We ran r2SCAN meta-GGA on trigonal Hf3Zr2NbN6 (P3m1, #156) and found that its electronic density of states near the Fermi level (within about 0.4 eV) is 0.272 states/eV per atom, its VRH shear modulus G is 167.3 GPa, its VRH Young's modulus is 417.9 GPa, its c11 is 538.3 GPa, its c12 is 151.9 GPa and its c13 is 137.6 GPa.
When trigonal GaB5P6 (P3m1, #156) (+1.5% biaxial strain in the (10-10) plane) is calculated with DFT (PBEsol), the electronic density of states near the Fermi level (within about 0.4 eV) is 0.113 states/eV per atom, the strain energy per atom is 5.899 meV per atom and the average in-plane stress (tensile positive) is 5.011 GPa.
When rhombohedral ScHf2Cr9 (R-3m, #166) is calculated with DFT (PBEsol), the electronic density of states near the Fermi level (within about 0.4 eV) is 0.833 states/eV per atom.
When orthorhombic MgLaIrGe2 (F222, #22) (F222 order) is calculated with DFT (PBEsol), the electronic density of states near the Fermi level (within about 0.4 eV) is 0.473 states/eV per atom and the energy per atom referenced to the I-4m2 atomic arrangement is 23.73 meV per atom.
We ran LAK on Ni3Pt5Si4 (I-42m) (I-42m order with 58% unlike pairs) and found that its electronic density of states near the Fermi level (within about 0.4 eV) is 0.405 states/eV per atom.
When tetragonal HfTiSn4Al6 (I-42m, #121) is calculated with v2-sregTM, the electronic density of states near the Fermi level (within about 0.4 eV) is 0.381 states/eV per atom.
We ran r2SCAN meta-GGA on Hf4Zr4Mo3WIr4 (P-43m) (+1.5% biaxial strain in the (001) plane) and found that its electronic density of states near the Fermi level (within about 0.4 eV) is 0.791 states/eV per atom, its strain energy per atom is 9.038 meV per atom and its average in-plane stress (tensile positive) is 5.409 GPa.
When monoclinic Zr2Ti2Si3GeTe4 (C2, #5) is calculated with r2SCAN meta-GGA, the electronic density of states near the Fermi level (within about 0.4 eV) is 0.223 states/eV per atom.
When WTaCo8Al2 (P3m1) is calculated with HISS, the electronic density of states near the Fermi level (within about 0.4 eV) is 0.337 states/eV per atom, the degree of spin polarisation around EF is 5.71 % and the maximum local spin moment is 1.990 Bohr magnetons.
When tetragonal PtFe6Ni7 (P4/mmm, #123) (at 1.5 GPa) is calculated with r2SCAN meta-GGA, the electronic density of states near the Fermi level (within about 0.4 eV) is 0.732 states/eV per atom, the degree of spin polarisation around EF is -56.97 % and the maximum local spin moment is 2.964 Bohr magnetons.
We ran rev-vdW-DF2 on NbMo3Se7Te (P3m1) and found that its electronic density of states near the Fermi level (within about 0.4 eV) is 0.286 states/eV per atom.
We ran HISS on tetragonal Rh3Ni3Ru2Al8 (P4/mmm, #123) (+0.5% biaxial strain in the (001) plane) and found that its electronic density of states near the Fermi level (within about 0.4 eV) is 0.214 states/eV per atom, its strain energy per atom is 0.793 meV per atom and its average in-plane stress (tensile positive) is 1.955 GPa.
We ran WC on orthorhombic TaTiIr10 (Pmmm, #47) and found that its electronic density of states near the Fermi level (within about 0.4 eV) is 0.765 states/eV per atom.
We ran optB88-vdW on Ti2FePd9 (P4/mmm) and found that its electronic density of states near the Fermi level (within about 0.4 eV) is 0.606 states/eV per atom, its degree of spin polarisation around EF is -28.79 % and its maximum local spin moment is 3.387 Bohr magnetons.
When LaSb2 (P4/nmm) is calculated with PBEsol+U, the electronic density of states near the Fermi level (within about 0.4 eV) is 0.712 states/eV per atom.
We ran r2SCAN meta-GGA on rhombohedral PbSi6CGe6 (R3m, #160) (remark: doubtful) and found that its electronic density of states near the Fermi level (within about 0.4 eV) is 0.111 states/eV per atom.
We ran DFT (PBEsol) on trigonal TaW4MoN6 (P3m1, #156) and found that its electronic density of states near the Fermi level (within about 0.4 eV) is 0.663 states/eV per atom.
When tetragonal ZrNbMo2Cr4C4 (I4mm, #107) (at 2.5 GPa) is calculated with r2SCAN+SOC, the electronic density of states near the Fermi level (within about 0.4 eV) is 0.597 states/eV per atom.
When tetragonal InGaSe2 (P4/mmm, #123) is calculated with HISS, the electronic density of states near the Fermi level (within about 0.4 eV) is 0.316 states/eV per atom.
When orthorhombic FeCo2Ni2Pt (Amm2, #38) (Amm2 order with 57% unlike pairs) is calculated with r2SCAN meta-GGA, the electronic density of states near the Fermi level (within about 0.4 eV) is 0.810 states/eV per atom, the degree of spin polarisation around EF is -63.52 %, the maximum local spin moment is 3.091 Bohr magnetons and the energy per atom referenced to the Cm atomic arrangement is -3.033 meV per atom.
We ran BEEF-vdW on monoclinic Ru6CuRhAl16 (C2/m, #12) and found that its electronic density of states near the Fermi level (within about 0.4 eV) is 0.258 states/eV per atom.
When tetragonal In9SnBi2 (P4/mmm, #123) (-1% biaxial strain in the (001) plane) is calculated with DFT (PBEsol), the electronic density of states near the Fermi level (within about 0.4 eV) is 0.492 states/eV per atom.
When BaCaCu8As4 (C2/m) (on the lattice of BaCaCu8P4) is calculated with r2SCAN meta-GGA, the electronic density of states near the Fermi level (within about 0.4 eV) is 0.335 states/eV per atom.
When Ta2MnPd9 (I4/mmm) (+1.2% uniaxial strain along [100]) is calculated with DFT (PBEsol) (remark: not the ground state), the electronic density of states near the Fermi level (within about 0.4 eV) is 0.528 states/eV per atom, the degree of spin polarisation around EF is 5.05 %, the maximum local spin moment is 4.195 Bohr magnetons, the strain energy per atom is 1.696 meV per atom and the uniaxial stress (tension positive) is 3.007 GPa.
We ran HSE12s on Ru2PdNiSiGe3 (Pm) and found that its electronic density of states near the Fermi level (within about 0.4 eV) is 0.224 states/eV per atom.
We ran r2SCAN meta-GGA on Cr5Ge3C (P63/mcm) (-3.6% uniaxial strain along [0001], other dimensions held) and found that its electronic density of states near the Fermi level (within about 0.4 eV) is 0.694 states/eV per atom, its degree of spin polarisation around EF is 17.18 % and its maximum local spin moment is 1.951 Bohr magnetons.
When Ru5NiSi6 (C2/m) (+2% uniaxial strain along [010]) is calculated with r2SCAN meta-GGA, the electronic density of states near the Fermi level (within about 0.4 eV) is 0.410 states/eV per atom, the strain energy per atom is 2.992 meV per atom and the uniaxial stress (tension positive) is 4.088 GPa.
When orthorhombic nickel diselenide (NiSe2) (Pbca, #61) is calculated with optB86b-vdW, the electronic density of states near the Fermi level (within about 0.4 eV) is 0.650 states/eV per atom.
We ran DFT-LDA on orthorhombic Mg2Ga (Pnma, #62) and found that its electronic density of states near the Fermi level (within about 0.4 eV) is 0.322 states/eV per atom.
When LaMn3O4 (Pm-3n) is calculated with TM, the electronic density of states near the Fermi level (within about 0.4 eV) is 0.475 states/eV per atom, the degree of spin polarisation around EF is -4.51 % and the maximum local spin moment is 3.517 Bohr magnetons.
When TaSe2 (P-6m2) (+3% biaxial strain in the (0001) plane) is calculated with r2SCAN+D3(BJ), the electronic density of states near the Fermi level (within about 0.4 eV) is 0.679 states/eV per atom, the strain energy per atom is 25.78 meV per atom and the average in-plane stress (tensile positive) is 6.014 GPa.
When triclinic NiAg2Cu2Ir2 (P1, #1) (Cm order with 46% unlike pairs) is calculated with WC (remark: doubtful: the average over energy may be far from the value at the Fermi level itself, and can even change the other way), the electronic density of states near the Fermi level (within about 0.4 eV) is 0.838 states/eV per atom.